Calculated properties

| crystal | symmetry | case | theory | result |
|---|---|---|---|---|
| iridium diphosphide | Fdd2 | - | HSE06 hybrid DFT | computed Eg^dir 1.67 eV |
| NaGeTe2 | P2/c | temperature: 600, bands: hse06, doping: 21 | Boltzmann transport at a constant relaxation time (r²SCAN's bands fitted to HSE06's, with spin-orbit coupling) | S (p-type, 10²¹ cm⁻³, 600 K, constant τ) 73 uV/K; hole conductivity effective mass at p = 10²¹ cm⁻³ and 600 K 1.60 mₑ; Nv*K* (p = 10²¹ cm⁻³, T = 600 K) 0.7; maximum p-type power factor at 600 K (τ = 10 fs) 14.2 μW/(cm K²); p-type PF_max (best axis, 600 K, τ = 10 fs) 26.8 μW/(cm K²); best-to-worst-axis S²σ ratio at 600 K, at the hole concentration that maximizes the best-axis S²σ 7.7 |
| MgCdZn2Sb4 | P2_1 | - | r2SCAN meta-GGA | volume per atom 26.6 Å³ per atom |
| Ca2Mg2AlON3 | P3m1 | - | HSE06 hybrid DFT | computed Eg^dir 2.30 eV; density ρ 3.07 g cm⁻³; energy relative to competing phases 122 meV per atom |
| TaBO4 | I41/amd | temperature: 300 | HSE06 hybrid DFT | largest eigenvalue of the κl tensor at 300 K (HSE06 + BTE) 55.58 W/(m K); directionally averaged lattice thermal conductivity κL of the isotopically pure crystal at 300 K from the HSE06 phonon BTE 48.55 W/(m K); 4ph share of the total scattering rate of heat-carrying phonons at 300 K (HSE06 phonon BTE) 2.6 %; phonon mean free path at 50% cumulative lattice thermal conductivity at 300 K (BTE, HSE06) 194.9 nm; lattice contribution to the a-axis thermal conductivity at 300 K (HSE06 + BTE) 44.77 W/(m K); b-axis lattice thermal conductivity at 300 K (HSE06, phonon BTE) 44.77 W/(m K) |
| HfGeTe4 | Pm | temperature: 300 | Boltzmann equation in r²SCAN+rVV10 | orientation-averaged phonon thermal conductivity at 300 K from r²SCAN Boltzmann transport calculations 2.65 W/(m K); r2SCAN+vdW average phonon linewidth-to-frequency ratio at 300 K 1.3 %; Wigner coherence term as a fraction of the total lattice thermal conductivity at 300 K (r2SCAN, Boltzmann transport) 2.74 % |
| PbLa10S16 | P-4 | - | r2SCAN meta-GGA | bulk modulus 68 GPa |
| half-Heusler ZrIrAs | - | - | QSGW with the vertex | Eg (QSGW with vertex corrections) 0.89 eV; minimum direct band gap from QSGW with vertex corrections 0.89 eV |